First-principles data

crystal	symmetry	system	functional	average DOS within approximately ±0.2 eV of the Fermi level [states/eV per atom]
Pd2RhV2	I4/mmm, #139	-	LDA	0.776
YTaGe	P4/nmm	-	r2SCAN+SOC	0.925
WB2	R-3m, #166	-	vdW-DF3-opt2	0.301
Au3V(100)	P4/nmm, #129	d_slab = 9.3 Å	r2SCAN+SOC	0.455